DFT results

We ran r2SCAN+rVV10 on Ag2BeGeTe4 (I-4) and found that its formation energy is -0.16 eV/atom.

We ran r2SCAN meta-GGA on a dilute Mo dopant in Zr4N (Cmce, no. 64) and found that its solution energy of Mo is 1.27 eV, its enthalpy of dissolution per Mo atom at saturation is 1.46 eV and its Mo impurity relaxation volume Ω_rel is -7.7 Å³.

We ran r2SCAN meta-GGA on Pm2LaSi4 (Immm, no. 71) and found that its mean energy for a set of vacant lattice sites is 1.49 eV.

We ran an optimally tuned hybrid with spin-orbit coupling on BeCd3Te4 (I-42m, no. 121) and found that its calculated band gap is 2.32 eV.

We ran HSE06 hybrid DFT on V3NbO8 (Cmmm, no. 65) (remark: the magnetic order is undecided) and found that its largest local moment is 1.50 μ_B, its spontaneous magnetization is 0.38 T and its magnetic energy difference ΔE = E_other − EFM (lowest-energy other order) is 1 meV per magnetic atom.

When the (110) surface plane of zinc-blende magnesium selenide (F-43m, no. 216) is calculated with r2SCAN meta-GGA, the semilocal IP is 6.56 eV and the χ (semilocal DFT) is 3.25 eV.

We ran r2SCAN (on a learned potential's structures, which DFT didn't relax again where its forces were small, with any size correction from that potential's own relaxations) on TiGeO4 (Cmmm) and found that its hydrogen interstitial migration energy along the most favorable pathway is 0.748 eV.

When a dilute Bi solute in Fe3Co (P4/mmm) is calculated with r2SCAN meta-GGA, the solution energy of Bi is 2.59 eV, the enthalpy of dissolution per Bi atom at saturation is 2.59 eV and the Bi impurity relaxation volume Ω_rel is 14.7 Å³.

When the (113) surface plane of InRhMg3 (Cmcm, no. 63) is calculated with r2SCAN meta-GGA, the surface energy γ is 1.08 J/m^2.

When strontium gadolinium tantalate (P21/c, no. 14) is calculated with r2SCAN (on a learned potential's structures, which DFT didn't relax again where its forces were small, with any size correction from that potential's own relaxations) (remark: here with no correction for the supercell's size), the activation barrier for oxygen vacancy migration in three dimensions is 1.08 eV.

We ran r2SCAN meta-GGA on Co2ZnSi (P4/mmm) and found that its mean energy for a set of vacant lattice sites is 1.07 eV.

We ran r2SCAN meta-GGA on SnPtZr6 (Pm-3, no. 200) and found that its formation energy is -0.51 eV/atom.